DFT results

r2SCAN+rVV10 predicts that CsPaS3 [Pm-3m] has a total magnetic moment per atom of 0.0 μ_B/atom.
r2SCAN meta-GGA gives NiPdGe [P4/nmm] a total magnetic moment per atom of 0.0 μ_B/atom.
r2SCAN meta-GGA gives LaSiN2 [Cmce] a total magnetic moment per atom of 0.0 μ_B/atom.
r2SCAN meta-GGA predicts that Ag2GeSeS2 [Cmc21] has a total magnetic moment per atom of 0.0 μ_B/atom.
r2SCAN+rVV10 predicts that Na2Bi2HfTi2O10 [P21/c] has a total magnetic moment per atom of 0.0 μ_B/atom.
r2SCAN+rVV10 gives CuAl3PN5 [P-421m] a total magnetic moment per atom of 0.0 μ_B/atom.
r2SCAN+U+rVV10 gives ilmenite-type ZnTiO3 [R-3] a total magnetic moment per atom of 0.0 μ_B/atom.
r2SCAN meta-GGA gives Ti2Cd2O [P-3m1] a total magnetic moment per atom of 0.0 μ_B/atom.
r2SCAN meta-GGA gives Sc2Zr2Ge3Se [Cmcm] a total magnetic moment per atom of 0.0 μ_B/atom.
r2SCAN+U predicts that CrTi17O36 [Cm] (remark: the magnetic order is undecided) has a total magnetic moment per atom of 0.0 μ_B/atom.
r2SCAN meta-GGA predicts that La2FeO4 [I4/mmm] has a total magnetic moment per atom of 0.0 μ_B/atom.
rev-vdW-DF2 gives Sb3AtI9Br5Cl18 [P1] a total magnetic moment per atom of 0.0 μ_B/atom.
r2SCAN meta-GGA gives Nb2Ni8TlSb2 [I4/mmm] a total magnetic moment per atom of 0.0 μ_B/atom.
r2SCAN+rVV10 gives AgTiF7 [P2/c] a total magnetic moment per atom of 0.0 μ_B/atom.
r2SCAN meta-GGA predicts that Ta3C2 [Fddd] has a total magnetic moment per atom of 0.0 μ_B/atom.
r2SCAN+rVV10 gives TaHS2 [R3m] a total magnetic moment per atom of 0.0 μ_B/atom.
r2SCAN+rVV10 predicts that MgHf(BO3)2 [R-3] has a total magnetic moment per atom of 0.0 μ_B/atom.
r2SCAN meta-GGA predicts that LaSi [Cmcm] has a total magnetic moment per atom of 0.0 μ_B/atom.
r2SCANh gives Mg3CdS4 [P-43m] a total magnetic moment per atom of 0.0 μ_B/atom.
r2SCAN meta-GGA predicts that CsRaBiTeO6 [P42/mmc] has a total magnetic moment per atom of 0.0 μ_B/atom.
r2SCAN+rVV10 predicts that Zn3SnO2F6 [P2/m] has a total magnetic moment per atom of 0.0 μ_B/atom.
r2SCAN meta-GGA predicts that Ti2TaMo2Ru2 [Pnma] has a total magnetic moment per atom of 0.0 μ_B/atom.
r2SCAN+rVV10 gives B9C2N9 [R3m] a total magnetic moment per atom of 0.0 μ_B/atom.
DFT (PBEsol) predicts that BaAl5Si2 [P4/mmm] has a total magnetic moment per atom of 0.0 μ_B/atom.